Simulation summary

| Formula | System | Method | Remark | Result |
|---|---|---|---|---|
| bilayer of PtSSe (S-Pt-Se from the bottom) midway between AbC AbC and AbC BcA stacking | stacking written from the bottom layer up, anion sites capitalized | r²SCAN+rVV10 | not checked against measurements | ΔE_stack vs. AbC AbC 32.76 meV per unit cell; perpendicular distance between facing atomic planes of neighbouring layers 3.126 Å; potential step (top vacuum minus bottom vacuum) 1278.0 mV |
| SnSSe/PtSe2 stack with the upper layer slid 5/12 of the long diagonal away from AbC CaB stacking, SnSSe uppermost in S-Sn-Se order from the bottom | AbC AbC at 1/3, sites lettered bottom first, anions capitalized, common strained lattice | r²SCAN+rVV10 | not checked against measurements | ΔE_stack vs. AbC AbC 12.61 meV per unit cell; perpendicular distance between facing atomic planes of neighbouring layers 3.059 Å; potential step (top vacuum minus bottom vacuum) 338.8 mV |
| parallel bilayer of CdI2 midway between AbC AbC and AbC BcA stacking | stacking written from the bottom layer up, anion sites capitalized | DFT (LDA) | not checked against measurements | ΔE_stack vs. AbC AbC 19.65 meV per unit cell; perpendicular distance between facing atomic planes of neighbouring layers 3.444 Å |
| HfSSe/HfSe2 heterobilayer (HfSSe on top, ordered Se-Hf-S from the bottom) at the midpoint between the AbC AbC and AbC BcA stackings | stacking listed bottom to top, anions in uppercase, layers strained to a common in-plane lattice constant | DFT (LDA) | not checked against measurements; rough, as the gap is nearly or fully closed | ΔE_stack vs. AbC AbC 39.14 meV per unit cell; perpendicular distance between facing atomic planes of neighbouring layers 3.063 Å; potential step (top vacuum minus bottom vacuum) 62.0 mV |
| ZrSSe/SnSe2 stack with the upper layer slid 5/12 of the long diagonal away from AbC CaB stacking, ZrSSe uppermost in Se-Zr-S order from the bottom | AbC AbC at 1/3, sites lettered bottom first, anions capitalized, common strained lattice | r²SCAN+rVV10 | not checked against measurements | ΔE_stack vs. AbC AbC 10.78 meV per unit cell; perpendicular distance between facing atomic planes of neighbouring layers 3.178 Å; potential step (top vacuum minus bottom vacuum) 62.2 mV |
| bilayer of ZrSSe (S-Zr-Se from the bottom) in AbC BcA stacking | stacking written from the bottom layer up, anion sites capitalized | HSE06-D3(BJ) on r²SCAN+rVV10 geometries | not checked against measurements; sensitive to the layer spacing, which this method didn't relax | ΔE_stack vs. AbC AbC 37.26 meV per unit cell |
| parallel bilayer MgCl2/SnS2 with MgCl2 uppermost, stacked AbC CaB | stacking listed bottom to top, anions in uppercase, layers strained to a common in-plane lattice constant | r²SCAN+rVV10 | not checked against measurements | ΔE_stack vs. AbC AbC 52.76 meV per unit cell; perpendicular distance between facing atomic planes of neighbouring layers 3.738 Å; potential step (top vacuum minus bottom vacuum) 33.5 mV |
| parallel bilayer of CdI2-type ZnBr2 on ZrS2 midway between AbC AbC and AbC BcA stacking | stacking listed bottom to top, anions in uppercase, layers strained to a common in-plane lattice constant | DFT (LDA) | not checked against measurements | ΔE_stack vs. AbC AbC 18.64 meV per unit cell; perpendicular distance between facing atomic planes of neighbouring layers 3.098 Å; potential step (top vacuum minus bottom vacuum) 129.2 mV |